Au3Li2NaC6 in R32, no. 155
functional: r2SCAN
cell volume per atom: 18 Å^3/atom

Ca2AsH in Cmcm, no. 63
functional: HSE06
calculated largest E_g near the Fermi energy: 1.781 eV
calculated energy gap between occupied and unoccupied states: 1.781 eV

ordered CdS0.8Te0.2 in I-4m2, no. 119, (100) facet, film thickness 8.5 Å
functional: PBEsol
calculated minimum vertical band gap: 1.016 eV
experiment: CdS0.8Te0.2 (alloy, wurtzite, P63mc): optical gap 2.0 eV (film, direct allowed transition, optical transmission)

Ti2WGe2 in P4/mbm
functional: r²SCAN+SOC
electronic density of states near the Fermi level (within about 0.2 eV): 0.323 states/eV per atom

ordered In0.875Al0.125As in I-4m2, no. 119, neutral arsenic-on-indium antisite (site 3 of 3), 32-atom supercell, elemental reference states
functional: r2SCAN
remark: doubtful: it includes the strain energy of another functional's geometry
E_f: 2.1 eV

SnCu2Cl6 in R-3, no. 148, two-dimensional structure, number of layers: 1
functional: PET-OMat-S+D3(BJ) (machine-learned potential)
formation enthalpy: -0.9 eV per atom

gallium antimonide (GaSb) in P4_2/mnm, no. 136
functional: PBEsol
calculated energy gap between occupied and unoccupied states: 0.051 eV

Cd3O2Cl2 in P21/c, (001) surface, 8.9 Å film
functional: LDA
ionization energy: 6.6 eV

Co2Fe in C2/m, no. 12, (001) facet, film thickness 4.0 Å
functional: PBEsol
average distance from each atom to its closest neighbor: 2.318 Å
z_max − z_min of the slab's atomic positions: 2.013 Å
separation of the closest pair of atoms: 2.301 Å

Ga2InY5 in I4/mcm, no. 140, neutral interstitial oxygen atom, 32-atom supercell, elemental reference states
functional: PBEsol
remark: doubtful: it relaxed to a cell whose proportions differ from the given one's by over 8%
E_f: -6.2 eV

MnMg2I4Br2 in C2/m, no. 12
functional: r²SCAN+rVV10
average nearest-neighbor distance around I (CN = 3): 2.902 Å
average nearest-neighbor distance around Br (CN = 3): 2.705 Å

OsPuB4 in Cmmm, no. 65
functional: r2SCAN
remark: not the ground state
cell volume per atom: 10 Å^3/atom

Nb3Ta4C7 in R-3m, no. 166, titanium incorporated on the tantalum sublattice (site 1 of 2), x_Ti = 25%
functional: vdW-DF
electronic density of states near the Fermi level (within about 0.4 eV): 0.341 states/eV per atom

NiFe2B in Pnma, no. 62, (010) facet, film thickness 9.8 Å
functional: PBEsol
surface energy per unit area: 3.1 J/m^2

corundum-type V2O3 in R-3c, (10-11) surface, 6.0 Å film
functional: r2SCAN
max. atomic spin moment m_s: 1.857 μ_B

bismuth oxyselenide (Bi2O2Se) in I4/mmm, no. 139
functional: PBE0
calculated largest E_g near the Fermi energy: 1.758 eV
calculated energy gap between occupied and unoccupied states: 1.758 eV